PET-OMat-S (machine-learned potential) predicts that CaPtSn$_2$Si in I4mm has a V/N of 23.2 Å³ per atom.
TM gives Ba$_6$Se$_3$Te$_2$S in C2/m a direction-averaged hole mass m$_h$ (harmonic mean) of 0.498 m_0 and a formation energy referenced to the P4/mmm phases of Ba$_2$SeTe and Ba$_2$SeS of 0.363 meV/atom.
hybrid DFT (HSE06) predicts that Be$_3$CdZn$_2$Te$_6$ in P3m1 has a calculated bandgap of 2.10 eV.
DFT (PBEsol) gives HfRePtSe$_6$ in P3m1 a density of electronic states g(E) within roughly 0.2 eV on either side of the Fermi level of 0.373 states/eV per atom, a spin polarisation near the Fermi level of 59.71 % and a largest local spin magnetic moment μ$_{spin}$ of 0.979 Bohr magnetons.
DFT (PBEsol) gives Ta$_2$V$_2$CN in Imm2 a V/N of 12.3 Å³ per atom.
DFT (r2SCAN) predicts that zinc zirconate (ZnZrO$_3$) in Pnma (remark: without LO-TO splitting) has a highest phonon wavenumber at q = 0 (without LO–TO splitting) of 727 1/cm.
AM05 gives ordered MgTe$_{0.25}$S$_{0.75}$ in P$\bar{4}$3m a formation energy referenced to the F$\bar{4}$3m phases of MgTe and MgS of 43.26 meV/atom.
PET-OMAD-S (machine-learned potential) predicts that Mg$_2$Ge$_2$As$_3$P in C2 has a K$_0$ of 57 GPa.
DFT (r2SCAN) predicts that RbTlSn2Cl6 in R3 (remark: doubtful: it relaxed to a cell whose proportions differ from the given one's by over 8%) has an electron band mass of 1.04 m_0.
r2SCAN+SOC gives CaGaN in P42/mmc a formation energy from the elements of -0.47 eV/atom.
DFT (r2SCAN) gives FeCo2Mg4 in I4/mmm (remark: doubtful: it relaxed to a cell whose proportions differ from the given one's by over 8%) a K$_0$ of 64 GPa.
hybrid DFT (HSE06) predicts that Pt$_2$Au in I4/mmm has a density of electronic states g(E) within roughly 0.2 eV on either side of the Fermi level of 0.863 states/eV per atom and a mean Fermi velocity ⟨v$_F$⟩ of 4.970 10⁵ m/s.